DFT results

TiSnGe4Si2O16 (Pmm2)
functional: HSE
remark: doubtful: it includes the strain energy of another functional's geometry
energy of mixing ΔE_mix (reference states: SnGe2SiO8 and TiGe2SiO8, both in space group Pmmn): 2.677 meV/atom